DFT results

At the GGA-PBEsol level, beta-Si3N4 shows an energy relative to the P31c structure of -0.58 meV/atom.